Computed values

crystal & case & theory & remark & total energy (enthalpy under pressure) referenced to AbA BcB stacking [meV per unit cell] \\
\hline
WSSe homobilayer stacked AbA AbA, atomic sequence S-W-Se-Se-W-S from the bottom & 2 GPa pressure applied perpendicular to the layers, first letter is the lowest site, anion sites in capitals & HSE06-D3(BJ) on r2SCAN+rVV10 geometries & not checked against measurements; sensitive to the layer spacing, which this method didn't relax & 191.81 \\